Computed values

When LaY3Se4 (Pm-3m) is calculated with PET-OMAD-S (machine-learned potential), the polycrystalline shear modulus in the Voigt-Reuss-Hill approximation is 25.19 GPa, the Young's modulus (Voigt–Reuss–Hill average) is 68.57 GPa, the maximum zone-centre phonon frequency ω_max of the modelled cell is 224.1 1/cm, the alloy formation enthalpy from the Fm3̄m parent compounds LaSe and YSe is 27.69 meV per atom and the Poisson's ratio (Hill) is 0.361.
When ordered NaTa₀.₂₅Nb₀.₇₅O₃ (Im3̄m) is calculated with SevenNet-0 (machine-learned potential), the polycrystalline shear modulus in the Voigt-Reuss-Hill approximation is 94.06 GPa, the Young's modulus (Voigt–Reuss–Hill average) is 240.9 GPa, the maximum zone-centre phonon frequency ω_max of the modelled cell is 893.6 1/cm, the Poisson's ratio (Hill) is 0.280, the aggregate compressional wave velocity V_P is 8.001 km s⁻¹ and the speed of sound (shear waves, polycrystal) is 4.419 km s⁻¹.
When rocksalt InSe is calculated with MACE-MPA-0 (machine-learned potential), the polycrystalline shear modulus in the Voigt-Reuss-Hill approximation is 16.20 GPa, the Young's modulus (Voigt–Reuss–Hill average) is 42.03 GPa, the elastic stiffness coefficient c11 is 69.11 GPa, the elastic stiffness coefficient c12 is 17.19 GPa, the elastic stiffness coefficient c44 is 11.70 GPa and the Poisson's ratio (Hill) is 0.297.
We ran PET-OMat-S (machine-learned potential) on AgGaTe2 (I-42d) and found that its polycrystalline shear modulus in the Voigt-Reuss-Hill approximation is 15.80 GPa, its Young's modulus (Voigt–Reuss–Hill average) is 41.86 GPa, its elastic stiffness coefficient c11 is 54.67 GPa, its elastic stiffness coefficient c12 is 34.24 GPa, its elastic stiffness coefficient c13 is 33.16 GPa and its elastic stiffness coefficient c33 is 49.48 GPa.
We ran rigid-ion Morse (force field) on Ba6SiGeO10 (I-42m) and found that its polycrystalline shear modulus in the Voigt-Reuss-Hill approximation is 35.46 GPa, its Young's modulus (Voigt–Reuss–Hill average) is 89.19 GPa, its maximum zone-centre phonon frequency ω_max of the modelled cell is 892.1 1/cm, its alloy formation enthalpy from the I4/mcm parent compounds Ba₃SiO₅ and Ba₃GeO₅ is 2.149 meV per atom, its Poisson's ratio (Hill) is 0.258 and its aggregate compressional wave velocity V_P is 4.336 km s⁻¹.
When Sn₂CGe (R3m) is calculated with MACE-MPA-0 (machine-learned potential), the polycrystalline shear modulus in the Voigt-Reuss-Hill approximation is 24.94 GPa, the Young's modulus (Voigt–Reuss–Hill average) is 67.20 GPa, the elastic stiffness coefficient c11 is 105.7 GPa, the elastic stiffness coefficient c12 is 52.72 GPa, the elastic stiffness coefficient c13 is 56.64 GPa and the elastic stiffness coefficient c33 is 118.2 GPa.
We ran r²SCAN on ordered Mg₀.₅Zn₀.₅O (P4̄m2) and found that its polycrystalline shear modulus in the Voigt-Reuss-Hill approximation is 45.87 GPa, its Young's modulus (Voigt–Reuss–Hill average) is 123.8 GPa and its alloy formation enthalpy from the F4̄3m parent compounds ZnO and MgO is -10.95 meV per atom.
When LiGaAsI (R3m) is calculated with MACE-MPA-0 (machine-learned potential), the polycrystalline shear modulus in the Voigt-Reuss-Hill approximation is 14.95 GPa, the Young's modulus (Voigt–Reuss–Hill average) is 38.65 GPa, the elastic stiffness coefficient c11 is 64.73 GPa, the elastic stiffness coefficient c12 is 22.32 GPa, the elastic stiffness coefficient c13 is 16.55 GPa and the elastic stiffness coefficient c33 is 44.72 GPa.
When Cu₂AgTeS₃Cl (Cm) is calculated with PET-OMat-S+D3(BJ) (machine-learned potential), the polycrystalline shear modulus in the Voigt-Reuss-Hill approximation is 18.62 GPa, the Young's modulus (Voigt–Reuss–Hill average) is 50.24 GPa, the maximum zone-centre phonon frequency ω_max of the modelled cell is 347.7 1/cm, the alloy formation enthalpy from the R3m parent compounds Cu₃TeS₃Cl and Ag₃TeS₃Cl is -3.867 meV per atom, the Poisson's ratio (Hill) is 0.349 and the aggregate compressional wave velocity V_P is 4.027 km s⁻¹.
When Ag₇Au₅In₂Sn₂ (I4̄2m) is calculated with PET-MAD-S 1.6 (machine-learned potential), the polycrystalline shear modulus in the Voigt-Reuss-Hill approximation is 13.58 GPa, the Young's modulus (Voigt–Reuss–Hill average) is 38.64 GPa, the maximum zone-centre phonon frequency ω_max of the modelled cell is 147.6 1/cm and the alloy formation enthalpy from the P4/mmm parent compounds Ag₆InSn and Au₆InSn is -34.56 meV per atom.
When ordered Hf₀.₅Zr₀.₅Br₄ (P2) is calculated with PET-MAD-S 1.6+D3(BJ) (machine-learned potential), the polycrystalline shear modulus in the Voigt-Reuss-Hill approximation is 7.96 GPa, the Young's modulus (Voigt–Reuss–Hill average) is 19.72 GPa, the maximum zone-centre phonon frequency ω_max of the modelled cell is 278.8 1/cm and the Poisson's ratio (Hill) is 0.239.
When SnGe₄Si₄C₃ (Cm) is calculated with MACE-MPA-0 (machine-learned potential) (remark: doubtful: it relaxed to a cell whose proportions differ from the given one's by over 8%), the polycrystalline shear modulus in the Voigt-Reuss-Hill approximation is 35.80 GPa, the Young's modulus (Voigt–Reuss–Hill average) is 94.62 GPa, the maximum zone-centre phonon frequency ω_max of the modelled cell is 554.8 1/cm and the alloy formation enthalpy from the Cm parent compounds Ge₅Si₄C₃ and Sn₅Si₄C₃ is 23.41 meV per atom.
We ran PET-OMAD-S (machine-learned potential) on PtPdSi₂ (Pmc2₁) and found that its polycrystalline shear modulus in the Voigt-Reuss-Hill approximation is 60.49 GPa, its Young's modulus (Voigt–Reuss–Hill average) is 162.4 GPa, its Poisson's ratio (Hill) is 0.342, its aggregate compressional wave velocity V_P is 4.998 km s⁻¹, its speed of sound (shear waves, polycrystal) is 2.447 km s⁻¹ and its θ_D^el is 334.0 K.
When ordered GaTe₀.₅Se₀.₅ (Cm) is calculated with MACE-MPA-0+D3(BJ) (machine-learned potential), the polycrystalline shear modulus in the Voigt-Reuss-Hill approximation is 14.75 GPa and the Young's modulus (Voigt–Reuss–Hill average) is 37.75 GPa.
When BaCd₂CTe (P3m1) is calculated with PET-MAD-S 1.6 (machine-learned potential), the polycrystalline shear modulus in the Voigt-Reuss-Hill approximation is 26.15 GPa, the Young's modulus (Voigt–Reuss–Hill average) is 66.90 GPa, the elastic stiffness coefficient c11 is 77.64 GPa, the elastic stiffness coefficient c12 is 32.44 GPa, the elastic stiffness coefficient c13 is 35.82 GPa and the elastic stiffness coefficient c33 is 93.56 GPa.
We ran GGA-PBE on zincblende ZnS (F4̄3m) and found that its polycrystalline shear modulus in the Voigt-Reuss-Hill approximation is 31.87 GPa, its Young's modulus (Voigt–Reuss–Hill average) is 82.75 GPa, its elastic stiffness coefficient c11 is 94.01 GPa, its elastic stiffness coefficient c12 is 55.60 GPa, its elastic stiffness coefficient c44 is 44.74 GPa and its Poisson's ratio (Hill) is 0.298. Experiment gives ZnS (F-43m) a shear modulus of 33 GPa (cubic, polycrystal, 293 K), a Young's modulus of 74.5 GPa (Cleartran grade), a C11 of 103.2 GPa (zincblende, 293 K, resonance method), a C12 of 64.75 GPa (cubic, single crystal, 293 K), a C44 of 44.6 GPa (cubic) and a Poisson's ratio of 0.32 (polycrystal, 293 K, multispectral grade).
We ran PET-OMat-S (machine-learned potential) on Ni₂CuSn (Ama2) and found that its polycrystalline shear modulus in the Voigt-Reuss-Hill approximation is 51.27 GPa, its Young's modulus (Voigt–Reuss–Hill average) is 137.8 GPa, its Poisson's ratio (Hill) is 0.344, its aggregate compressional wave velocity V_P is 4.808 km s⁻¹, its speed of sound (shear waves, polycrystal) is 2.344 km s⁻¹ and its θ_D^el is 330.6 K.
When Ta6C2N (P312) is calculated with PET-MAD-S 1.6 (machine-learned potential), the polycrystalline shear modulus in the Voigt-Reuss-Hill approximation is 130.5 GPa, the Young's modulus (Voigt–Reuss–Hill average) is 335.4 GPa, the maximum zone-centre phonon frequency ω_max of the modelled cell is 670.6 1/cm, the alloy formation enthalpy from the P3̄1m parent compounds Ta₂N and Ta₂C is -7.852 meV per atom, the Poisson's ratio (Hill) is 0.285 and the aggregate compressional wave velocity V_P is 5.335 km s⁻¹.
We ran PET-OMAD-S+D3(BJ) (machine-learned potential) on AlInGa6Sb8 (F-43m) and found that its polycrystalline shear modulus in the Voigt-Reuss-Hill approximation is 25.79 GPa, its Young's modulus (Voigt–Reuss–Hill average) is 66.56 GPa and its maximum zone-centre phonon frequency ω_max of the modelled cell is 317.1 1/cm.
When ordered In₀.₄Ga₀.₂Al₀.₄P₀.₂As₀.₈ (Cm) is calculated with PET-OMAD-S (machine-learned potential), the polycrystalline shear modulus in the Voigt-Reuss-Hill approximation is 31.44 GPa, the Young's modulus (Voigt–Reuss–Hill average) is 80.83 GPa, the maximum zone-centre phonon frequency ω_max of the modelled cell is 404.6 1/cm and the alloy formation enthalpy from the Cm parent compounds In₃Al₂PAs₄ and Ga₃Al₂PAs₄ is 5.813 meV per atom.
We ran MACE-MPA-0+D3(BJ) (machine-learned potential) on MgCuO₂ (P2₁/m) and found that its polycrystalline shear modulus in the Voigt-Reuss-Hill approximation is 72.17 GPa, its Young's modulus (Voigt–Reuss–Hill average) is 182.4 GPa and its Poisson's ratio (Hill) is 0.264.
We ran PET-OMat-S (machine-learned potential) on Sc2GaAlN4 (I-4) and found that its polycrystalline shear modulus in the Voigt-Reuss-Hill approximation is 62.09 GPa, its Young's modulus (Voigt–Reuss–Hill average) is 164.3 GPa, its elastic stiffness coefficient c11 is 212.5 GPa, its elastic stiffness coefficient c12 is 125.5 GPa, its elastic stiffness coefficient c13 is 130.6 GPa and its elastic stiffness coefficient c33 is 193.4 GPa.
When ordered Sn₀.₅Ge₀.₂₅Si₀.₂₅ (R3m) is calculated with PET-OMAD-S (machine-learned potential), the polycrystalline shear modulus in the Voigt-Reuss-Hill approximation is 25.26 GPa, the Young's modulus (Voigt–Reuss–Hill average) is 65.41 GPa, the elastic stiffness coefficient c11 is 92.07 GPa, the elastic stiffness coefficient c12 is 36.57 GPa, the elastic stiffness coefficient c13 is 30.95 GPa and the elastic stiffness coefficient c33 is 96.97 GPa.
We ran SevenNet-l3i5 (machine-learned potential) on ordered Ta₀.₅Nb₀.₅C (C2/m) and found that its polycrystalline shear modulus in the Voigt-Reuss-Hill approximation is 162.0 GPa, its Young's modulus (Voigt–Reuss–Hill average) is 414.1 GPa, its Poisson's ratio (Hill) is 0.278, its aggregate compressional wave velocity V_P is 6.952 km s⁻¹, its speed of sound (shear waves, polycrystal) is 3.855 km s⁻¹ and its θ_D^el is 569.0 K.
When W₂TaMoGe₂Si₆ (I4mm) is calculated with MACE-MPA-0 (machine-learned potential), the polycrystalline shear modulus in the Voigt-Reuss-Hill approximation is 163.0 GPa, the Young's modulus (Voigt–Reuss–Hill average) is 400.5 GPa, the maximum zone-centre phonon frequency ω_max of the modelled cell is 401.3 1/cm and the alloy formation enthalpy from the P4mm parent compounds WMoGeSi₃ and WTaGeSi₃ is 0.883 meV per atom.
We ran PET-OMAD-S (machine-learned potential) on PdPtSn₈ (C222) and found that its polycrystalline shear modulus in the Voigt-Reuss-Hill approximation is 21.08 GPa, its Young's modulus (Voigt–Reuss–Hill average) is 57.09 GPa, its maximum zone-centre phonon frequency ω_max of the modelled cell is 159.5 1/cm, its alloy formation enthalpy from the Ccce parent compounds PtSn₄ and PdSn₄ is 0.448 meV per atom, its Poisson's ratio (Hill) is 0.354 and its aggregate compressional wave velocity V_P is 3.244 km s⁻¹.
When Hf₂Zr₂Ni₇Ge₆ (Fmmm) is calculated with SevenNet-l3i5 (machine-learned potential), the polycrystalline shear modulus in the Voigt-Reuss-Hill approximation is 59.28 GPa, the Young's modulus (Voigt–Reuss–Hill average) is 158.6 GPa, the maximum zone-centre phonon frequency ω_max of the modelled cell is 259.1 1/cm and the alloy formation enthalpy from the Im3̄m parent compounds Hf₄Ni₇Ge₆ and Zr₄Ni₇Ge₆ is -0.953 meV per atom.
We ran rigid-ion Morse (force field) on ordered Sn₀.₅Si₀.₂₅Ge₀.₂₅O₂ (Immm) and found that its polycrystalline shear modulus in the Voigt-Reuss-Hill approximation is 129.4 GPa, its Young's modulus (Voigt–Reuss–Hill average) is 331.8 GPa, its maximum zone-centre phonon frequency ω_max of the modelled cell is 939.5 1/cm, its alloy formation enthalpy from the Cmmm parent compounds SnSiO₄ and SnGeO₄ is 7.380 meV per atom, its Poisson's ratio (Hill) is 0.282 and its aggregate compressional wave velocity V_P is 8.272 km s⁻¹.
We ran SevenNet-0 (machine-learned potential) on ordered NaTa₀.₅Nb₀.₅O₃ (R3) and found that its polycrystalline shear modulus in the Voigt-Reuss-Hill approximation is 51.35 GPa, its Young's modulus (Voigt–Reuss–Hill average) is 133.5 GPa, its elastic stiffness coefficient c11 is 199.1 GPa, its elastic stiffness coefficient c12 is 70.41 GPa, its elastic stiffness coefficient c13 is 69.19 GPa and its elastic stiffness coefficient c33 is 184.5 GPa.
When LuScTi₂O₇ (C2) is calculated with SevenNet-l3i5 (machine-learned potential), the polycrystalline shear modulus in the Voigt-Reuss-Hill approximation is 44.35 GPa, the Young's modulus (Voigt–Reuss–Hill average) is 119.6 GPa and the Poisson's ratio (Hill) is 0.348.
When ordered ZnS₀.₂Se₀.₄Te₀.₄ (Cm) is calculated with PET-OMat-S (machine-learned potential), the polycrystalline shear modulus in the Voigt-Reuss-Hill approximation is 25.41 GPa, the Young's modulus (Voigt–Reuss–Hill average) is 65.39 GPa, the Poisson's ratio (Hill) is 0.287, the aggregate compressional wave velocity V_P is 4.080 km s⁻¹, the speed of sound (shear waves, polycrystal) is 2.232 km s⁻¹ and the θ_D^el is 252.9 K.
When antifluorite K₂Se is calculated with LDA, the polycrystalline shear modulus in the Voigt-Reuss-Hill approximation is 9.18 GPa, the Young's modulus (Voigt–Reuss–Hill average) is 23.93 GPa, the elastic stiffness coefficient c11 is 34.22 GPa, the elastic stiffness coefficient c12 is 13.34 GPa, the elastic stiffness coefficient c44 is 8.43 GPa and the Poisson's ratio (Hill) is 0.303.